First-principles data

At the DFT-r2SCAN level, Hf2Zr2SiC2 in #63 shows an average bond length from Hf to its 2 closest atoms of 2.333 Å.